Computed values

cubic C [#227], substitutional S on the C site at the Lomer dislocation core, Burgers vector 1/2⟨110⟩, line along ⟨110⟩, glide plane (001), core structure: 5/7 ring, one defect per 10.1 Å of line | DFT-r2SCAN (remark: the crystal between the cell's cores is strongly sheared) | shortest interatomic distance from S in the bulk crystal (charge state +1): 1.68 Å | net charge on the sulfur atom from Löwdin population analysis, for the bulk defect with total charge +1: 1.29 e | m_Hirshfeld(S) in the bulk, q = +1: 0.34 μB
amorphous InGaZnO4 of low density (4.75 g/cm³), O atom (neighbours Ga at 1.82 Å (which has 4 O), Zn at 1.88 Å (3 O), In at 2.54 Å (4 O); 3.37 Å from the defect) at an O vacancy (charge 0; the missing O was bonded to 2 In and 1 Ga; nearest metals In at 1.5 Å, Ga at 1.9 Å, Zn at 3.0 Å, In at 3.1 Å and Ga at 3.4 Å) | r2SCAN with a full core hole (remark: such values missed their lab check; a learned potential made the glass; includes a lasting rearrangement of the glass) | E_onset(with defect) − E_onset(without defect) for the same atom's O K-edge absorption: -0.69 eV | shift of the intensity-weighted mean energy of the O K-edge absorption vs. the same atom with the defect absent: 0.03 eV
Ti3AlC(001)/m-HfO2(001)/Ti3AlC(001) stack, O atom (bonded to 3 Hf at 1.98 to 2.13 Å; 3.4 Å from the defect's centre; 4.3 Å into the monoclinic HfO2(001) from the electrode's outer plane) at Nb on Hf's site (2.2 Å into the monoclinic HfO2(001) from the electrode's outer plane) in a stack | LAK ΔSCF on r2SCAN geometries (remark: atoms' shifts narrowly missed their lab check; one small model of the interface; the stack's own moments are left out; the shift's zero is unsure by a few tenths of an eV) | O 1s BE shift (zero at the mean line of defect-free monoclinic HfO2(001), 3–5.5 Å from the metal): -0.64 eV
hydrogen interstitial (H_i) in a-In-W-Zn-O with In:W:Zn = 3:1:2, number of atoms: 155, sample index: 2 | r2SCAN + transition-state theory (remark: a learned potential made the glass; the activation energy is too high, to judge by measurements on In-Ga-Zn oxides) | lg(D / cm² s⁻¹) at 100 °C, Fermi level at E_C, with trapping at charge -1: -15.9 | lg(D / cm² s⁻¹) at 200 °C, Fermi level at E_C, with trapping at charge -1: -13.1 | lg(D / cm² s⁻¹) at 300 °C, Fermi level at E_C, with trapping at charge -1: -11.3 | lg(D / cm² s⁻¹) at 400 °C, Fermi level at E_C, with trapping at charge -1: -10.0
In-doped Si (Fd-3m, 3.9×10²⁰ cm⁻³, 0.781 at.% substitutional In), periodically repeated neutral dopants, lattice constants fixed at the undoped r2SCAN values, no SOC | TASK on r2SCAN geometries (remark: the same calculation in HSE06 missed its lab check) | hole effective mass from the plasma frequency: 0.348 mₑ | unscreened plasma energy ħω_p: 1.24 eV
uncoated AlN(10-10) substrate, ordered monolayer of the sulfonic acid C6H6O3S (R-SO3H → RSO3* + H*, R = phenyl, H* on a surface anion) | r2SCAN+rVV10 on rev-vdW-DF2 geometries (remark: this kind of calculation missed its lab check) | most favourable monolayer density in terms of energy per molecule (of 2.59, 3.24 and 4.32): 3.24 molecules/nm²
beta-Ga2O3 [#12], Au_Ga defect, 6-fold O-coordinated Ga site, mean distance 2.00 Å, total magnetic moment 0 μB for q = 0 and 1 μB for q = -1 | DD-r2SCAN | generalized coordinate change ΔQ, charge states 0/-1: 2.53 amu^½ Å | ΔR_max between charge states 0 and -1: 0.22 Å
(111) face of TiN with NH filling all positions of the missing next nitrogen layer, F atom (bonded to Ti of the surface) of adsorbed atomic F, adsorbate coverage of 1.08 per nm² | r2SCAN ΔSCF on r2SCAN+rVV10 geometries (remark: its lab check passed, but had no case like this; an idealized termination; a bond of the surface opens; the hole is probably overscreened in this small cell) | E_B(F 1s) (E_F = 0, calibrated to one experimental line): 685.68 eV
the aqueous equilibrium [Co(C2H3O2)2(H2O)4] + C2H3O2⁻ ⇌ [Co(C2H3O2)3(H2O)3]⁻ + H2O, ligand, in any protonation state: acetate | ωB97M-V/SMD//B3LYP-D4 with no outer waters (remark: this method missed its lab check; the method's mean absolute error on like measurements is 9.3 log units) | log K for binding at 25 °C: 4.1 | ΔG°_rxn(25 °C): -23.2 kJ/mol
a-InZnO (In:Zn = 2:1), O atom (bonded to 3 In and 1 Zn; 3.91 Å from the defect) at an O vacancy (charge +2; the missing O was bonded to 1 In and 3 Zn; nearest metals Zn at 1.9 Å, Zn at 2.3 Å, Zn at 2.4 Å, In at 2.5 Å and In at 3.3 Å) | HSE06 on r2SCAN geometries (remark: such values missed their lab check; a learned potential made the glass) | ¹⁷O C_Q: -2.35 MHz
WC [P-6m2], interstitial Br, Br takes a site of C and pushes that atom out, under 1 bar of Br2, if no compound forms | PBEsol on rescaled r2SCAN geometries (remark: not checked against measurements; the small cell strains the interstitial, raising its energy) | log₁₀ c_eq (dissolved Br atoms per host atom, T = 100 °C): -144.5 | log₁₀ c_eq (dissolved Br atoms per host atom, T = 400 °C): -82.3 | log₁₀ c_eq (dissolved Br atoms per host atom, T = 800 °C): -53.4
baddeleyite-type HfO2, (Ba_Hf + N_O) complex, most stable configuration of each charge state | DFT-HSE06 (remark: the supercell may bias an open shell's anisotropy; not checked against measurements) | Fermi level above E_V at which the stable charge state changes between +2 and -1, for a hydrostatic volume change of -1.5%: 2.022 eV | Fermi level above E_V at which the stable charge state changes between +2 and -1, for a hydrostatic volume change of +1.5%: 1.968 eV | CTL (+2/-1) referenced to the valence band edge, -2% in-plane biaxial strain on (001): 2.065 eV | CTL (+2/-1) referenced to the valence band edge, +2% in-plane biaxial strain on (001): 1.998 eV | Fermi level above E_V at which the stable charge state changes between +2 and -1, at -1% strain under uniaxial stress along [100]: 2.004 eV | Fermi level above E_V at which the stable charge state changes between +2 and -1, at +1% strain under uniaxial stress along [100]: 1.983 eV